According to SevenNet-0+D3(BJ) (machine-learned potential), MgZnSc4O8 in F-43m (remark: without LO-TO splitting) has a top zone-centre optical mode of 613 1/cm.